When the (110) surface of CaMg4La5 in P4/mmm (11.1 Å film) is calculated with r2SCAN+SOC (remark: doubtful: it includes the strain energy of another functional's geometry), the surface energy γ is 0.8 J/m2. We ran r2SCAN+rVV10 on the HfZrSn (100) surface in P4/nmm (10.2 Å thick) and found that its average DOS within approximately ±0.2 eV of the Fermi level is 1.091 states/eV per atom. We ran PET-OMat-S (machine-learned potential) on the Y2Cu6Al (11-20) surface in P-3m1 (10.7 Å thick) and found that its surface energy γ is 1.3 J/m2. We ran PET-OMat-S (machine-learned potential) on ZnIn2Se2S2 in Cmm2 and found that its modulus of rigidity (Hill average) is 20.12 GPa, its Young's modulus E in the Hill approximation is 51.15 GPa, its maximum phonon frequency at Γ (simulation cell) is 294.8 cm⁻¹, its excess enthalpy over a mechanical mixture of P-42m ZnIn2Se4 and P-42m ZnIn2S4 is 2.122 meV atom⁻¹, its isotropic Poisson ratio (VRH) is 0.271 and its longitudinal wave velocity of the polycrystalline aggregate is 3.722 km s⁻¹. We ran r2SCAN+SOC on a neutral V_Hf center in Hf2Zr2Al3 in Cmmm (28-atom simulation cell) and found that its average DOS within approximately ±0.4 eV of the Fermi level is 0.653 states/eV per atom. When a Zr_Sr center in Sr2HfAlO6 in Fm-3m (substitution level 1/8) is calculated with DFT-r2SCAN, the average DOS within approximately ±0.4 eV of the Fermi level is 0.440 states/eV per atom. We ran DFT-PBEsol on TaTiNb22 in C2/m and found that its K0 is 180 GPa. When Hf-site vanadium (site 1 of 4) in TiHf4NbC6 in P3m1 (substitution level 1/16) is calculated with DFT-HSE06, the average DOS within approximately ±0.4 eV of the Fermi level is 0.156 states/eV per atom.